DFT results

V₂CrO₇ (C2, No. 5) by r2SCAN+U → crystallographic density Dx 3.47 g/cm³, decomposition energy (negative if stable) 55 meV atom⁻¹
RhPaAs (P6₃/mmc, No. 194) by r²SCAN → largest site-resolved magnetic moment 0.76 μB, spontaneous magnetization 0.19 T, magnitude of the spin polarisation P at the Fermi energy 74 %, min(E_non-FM) − EFM 6 meV per magnetic atom
CsBaNbO4 (P-3m1) by GGA-PBE → crystallographic density Dx 4.83 g/cm³, decomposition energy (negative if stable) -34 meV atom⁻¹, cohesive energy of the solid 5.76 eV per atom
Cr3Ir4O14 (Pnnm) by r2SCAN+U → crystallographic density Dx 8.83 g/cm³, decomposition energy (negative if stable) 3 meV atom⁻¹, N(EF) 0.29 per eV per atom
Ba2CoFe2O7 (P-421m) by r2SCAN+U, by a search for non-collinear orders → M_tot (noncollinear) 2.91 μB per formula unit
OsN₂F₄ (C2/m, No. 12) by r²SCAN → formation energy per atom -1.24 eV per atom
Cs2MgSiTe4 (I-42m) by HSE06, on r2SCAN+rVV10's cells → HSE06 bandgap pressure coefficient dE_g/dP -120.9 meV per GPa
Rb3Bi2Br9 (P1) by DD-r2SCANH with spin-orbit coupling → calculated E_gap 4.16 eV; vs expt.: Rb3Bi2Br9 (orthorhombic, Pnma): band gap = 2.62 eV
K9Mn2As2F7 (I4/mmm) by r²SCAN → net magnetic moment μ 0.00 μ_B/atom
TiFeO₃ (Cc, No. 9) by r2SCAN+U → E(lowest non-altermagnetic order) − E(lowest altermagnetic order) 1.6 meV per magnetic atom, average altermagnetic spin splitting 0.019 eV, maximum altermagnetic splitting ΔE_max 0.07 eV
CaB2O4 (Aea2) by HSE → calculated E_gap 7.16 eV
K₂SiP₂ (Ibam, No. 72) by GGA-PBE → formation energy per atom -0.51 eV per atom
Ba2ScOsO6 (Fm-3m) by r²SCAN → crystallographic density Dx 7.41 g/cm³, cohesive energy of the solid 6.10 eV per atom
ZnNaN (Pmn2₁, No. 31) by r²SCAN → crystallographic density Dx 4.03 g/cm³, cohesive energy of the solid 2.58 eV per atom, N(EF) 0.015 per eV per atom
FeOCl (Cm, No. 8) by r2SCAN+U (remark: the magnetic order is undecided) → net magnetic moment μ 0.33 μ_B/atom
RhLi₇ (Fm-3m, No. 225) by r²SCAN → pressure coefficient of the highest zone-center phonon frequency 16.03 cm⁻¹ per GPa, Grüneisen constant of the highest-wavenumber vibration at the Brillouin zone centre 0.92, minimum Grüneisen parameter of zone-center modes above 50 cm⁻¹ 0.11, bulk modulus from hydrostatic compression 28 GPa, highest zone-centre vibrational wavenumber excluding the longitudinal-optical (LO) shift 478 cm-1
RbAg(CN)3 (C222) by HSE → calculated Eg (direct) 3.04 eV
MgCeF₆ (P4₂/m, No. 84) by HSE → calculated Eg (direct) 4.45 eV
AgYSe₂ (P-3m1, No. 164) by r²SCAN → r2SCAN electronic dielectric constant 8.79
Nb₂N (P-3m1, No. 164) by r2SCAN+rVV10 → crystallographic density Dx 8.13 g/cm³, cohesive energy of the solid 7.08 eV per atom, N(EF) 0.399 per eV per atom; vs expt.: Nb2N (phase not stated): density = 8.08 g/cm³
melilite-type MnBa₂Si₂O₇ by r2SCAN+U → crystallographic density Dx 4.40 g/cm³, decomposition energy (negative if stable) -28 meV atom⁻¹
CuScCl4 (Cmcm) by r²SCAN → average volume per atom 22.7 Å³/atom
Al₂ZnCu₃Mn₂ (P-4m2, No. 115) by r²SCAN → formation energy per atom -0.20 eV per atom
TiFePt2 (P4/mmm), kelvin: 600 by PBEsol+DMFT at 600 K → percentage of magnetic-ion-derived states at the poorer edge of the DMFT gap Eg, reported as 0 if Eg is zero or set by a wide band 0.0 %